Q: What does HSE06 give for the (010) face of SrS2 (strontium disulfide) in C2/c (t_film = 4.5 Å)?
A: The ⟨d_NN⟩ is 2.348 angstrom, the z_max − z_min of the slab's atomic positions is 3.445 angstrom and the shortest interatomic distance is 2.099 angstrom.

Q: What does PBEsol give for a film, in (0001) orientation, of Ti4In3 (film thickness ca. 12 Å, {0001} surface in the underlying hexagonal setting, Zn substitution at the outermost In positions)?
A: The ⟨d_NN⟩ is 2.756 angstrom, the geometric thickness (center to center of the outermost atoms) is 9.217 angstrom and the d_NN between a substituted site and the rest of the film is 2.706 angstrom.

Task: estimate the r²SCAN result for the (100) face of Mg4LaIr2 in P42/mnm (t_film = 8.4 Å).
Answer: ⟨d_NN⟩ 2.662 angstrom, z_max − z_min of the slab's atomic positions 7.284 angstrom and shortest interatomic distance 2.557 angstrom

Task: estimate the r²SCAN result for the (001) face of Ba2HfO4 in I4/mmm (t_film = 6.7 Å).
Answer: ⟨d_NN⟩ 2.309 angstrom, z_max − z_min of the slab's atomic positions 4.155 angstrom and shortest interatomic distance 2.078 angstrom